First-principles data

Formula; Space group; Theory; Energy of formation [eV per atom]
RbOsOBr4; C2/m; r²SCAN+rVV10; -0.9
Na2ScInI6; R3; r²SCAN+rVV10; -1.2
Ba2Pd7Al12; P-6; r2SCAN; -0.7
TiRhPdGa; I-4m2; r2SCAN; -0.8
Cs3Mo2Cl9; P63/mmc; r²SCAN+U+rVV10; -1.8
K3BiPu2O9; C2; r²SCAN+U; -2.3
La2ZnIrO6; R-3; r2SCAN; -2.5
Sn2SeBrCl; P2/c; r²SCAN+rVV10; -0.7
Li4CuH5; R-3m; r2SCAN; -0.3
CoSnF4; C2; r²SCAN+U; -2.3
HfNi4Cu; F-43m; r2SCAN; -0.3
C11H17N5O5; C2; r²SCAN+rVV10; -0.3